Calculated properties

BaSbAs2 [C2/m] by mBEEF → near-Fermi-level density of states (DOS, window half-width ≈ 0.4 eV) 0.066 states/eV per atom
V5S4 [I4/m], (101) face, 11.8 Å thin film by PBEsol → theoretical band gap 0.0 eV
HgTl2F2 [I4/mmm], point defect Tl_i⁰, relative to the pure elements, supercell of 25 atoms by optB88-vdW (remark: doubtful: it includes the strain energy of another functional's geometry) → E_form 1.3 eV
Pt2NiGe4 [R-3m] by r2SCAN → average volume per atom 17 Å3/atom
Pd4Au3Al [I4/mmm] by OFR2 → near-Fermi-level density of states (DOS, window half-width ≈ 0.4 eV) 0.343 states/eV per atom
RhAu3Cu4 [C2/m] by r²SCAN+SOC (remark: doubtful: it includes the strain energy of another functional's geometry) → E_f 0.0 eV per atom
InGa2P2Sb [Cm], (010) face, 8.2 Å thin film by sX-LDA (remark: doubtful: it includes the strain energy of another functional's geometry) → surface energy 0.7 J m⁻²
TaNb3As2P2 [C2], point defect Se_P, 12.5% Se doping by PBEsol → near-Fermi-level density of states (DOS, window half-width ≈ 0.4 eV) 0.270 states/eV per atom
Nb2PtGa3 [P63/mmc], (10-10) surface, 4.5 Å film by r2SCAN → surface energy 1.8 J m⁻²
ZrTi6Ge4 [R-3m], (0001) face, 21.1 Å thin film by HSE06 → near-Fermi-level density of states (DOS, window half-width ≈ 0.2 eV) 0.708 states/eV per atom
Ti3GaN2 [P63/mmc], point defect V_Ga⁰, periodic cell with 48 atoms by PBEsol → near-Fermi-level density of states (DOS, window half-width ≈ 0.4 eV) 0.549 states/eV per atom
Ta2NbWC4 [P4mm] by PBEsol → near-Fermi-level density of states (DOS, window half-width ≈ 0.2 eV) 0.351 states/eV per atom, Hill-averaged shear modulus GH 215.8 GPa, aggregate Young's modulus Y (VRH) 536.9 GPa, C11 629.6 GPa, C12 272.6 GPa, C13 137.5 GPa
Ca6Mg5Al [C2/m], point defect V_Ca⁰ (next to 2 Al, 6 Ca and 6 Mg), periodic cell with 24 atoms by HSE06 → near-Fermi-level density of states (DOS, window half-width ≈ 0.4 eV) 0.594 states/eV per atom
Zr2IrZn [P21/m], (001) surface, 12.2 Å film by PBEsol → theoretical band gap 0.0 eV
Y3PtIn3Sn2 [P-62m], (10-10) face, 19.5 Å thin film by PBEsol → surface energy 0.8 J m⁻²
Ta2WMoS8 [P3m1], point defect W_Ta⁰ (site 1 of 2), periodic cell with 48 atoms by rev-vdW-DF2 → near-Fermi-level density of states (DOS, window half-width ≈ 0.4 eV) 0.303 states/eV per atom
La8RhGe5 [I-4], neutral N interstitial, 28-atom cell, from the pure elements by LDA (remark: doubtful: it includes the strain energy of another functional's geometry) → E_form -2.3 eV
Mo3S2Se4 [Cm] by MACE-MPA-0+D3(BJ) (machine-learned potential) → Hill-averaged shear modulus GH 41.53 GPa, aggregate Young's modulus Y (VRH) 104.9 GPa, Poisson's ratio νH in the Hill approximation 0.263
MnFeSi [P3m1], point defect Si_Fe⁰ (next to 2 Mn and 6 Si), relative to the pure elements, supercell of 36 atoms by PBEsol (remark: not the ground state) → E_form 2.0 eV
Ga4AlPSb4 [R3m], (11-20) face, 6.4 Å thin film by LDA → valence band maximum below the vacuum level 5.0 eV
Ga2Al3Sb5 [I-4m2] by PBEsol → theoretical band gap 0.7 eV
LaZnAl [Pnma] by r2SCAN → unit cell dimension a 7.772 Å, b-axis lattice constant 4.683 Å, c 7.594 Å
YAuSi, film, in (001) orientation,, with a thickness of about 12 Å, orientation given in the ordered crystal's own axes by WC → electron work function 2.7 eV
trirutile-type nickel tantalate, point defect Sn_Ta, sublattice concentration 1/8 by r²SCAN+rVV10 → theoretical largest gap near EF 0.841 eV, theoretical occupied-unoccupied gap 0.068 eV